Simulation summary

zinc monoxide, thin film exposing the (10$\bar{1}$0) face, thickness: approx. 11 Å by PBE0@PBE → calculated minimum vertical band gap 3.212 eV